Simulation summary

1. Zn4P6N12S (I-43m), -4.5% uniaxial strain along [111]: r²SCAN lattice constant a 8.112 Å, density 4.037 g/cm³, mean distance to the nearest neighbour 1.713 Å, shortest distance from P to its first shell of neighbours 1.612 Å, longest distance from P to its first shell of neighbours 1.630 Å, mean transverse strain 1.169 % [experimental value: unstrained Zn4P6N12S (cubic, I-43m): a = 8.227 Å, density = 3.86 g/cm³ (X-ray density from lattice parameter)]